Simulation summary

| Compound | Symmetry | Method | Effective mass of electrons [m0] |
|---|---|---|---|
| Al6Si5 | R-3c | r²SCAN | 0.25 |